* F-43m DyNiSb (100) on top of I4/mmm strontium orthotitanate (001): r2SCAN+rVV10 with HSE06 band edges (remark: 4f levels left out) valence band step from Sr2TiO4 to DyNiSb 3.18 eV, conduction band step from Sr2TiO4 to DyNiSb 0.0741 eV
* P42/mnm molybdenum dioxide (101)/P63/mmc InGaO3 (0001) junction: r2SCAN+rVV10 (remark: this method failed a lab check: work of separation) W_sep 1.74 J/m²
* Fd-3m ScNi2(100) on I4/mmm Ba2ZrS4(001): r2SCAN+rVV10 smallest cross-interface atomic separation 2.20 Å, interface dipole Δ 1.57 eV
* C2/m manganese phosphorus trisulfide (001) on top of R-3m boron subarsenide (0001): r2SCAN+rVV10 with HSE06 band edges valence band step from B6As to MnPS3 0.292 eV, conduction band step from B6As to MnPS3 -0.112 eV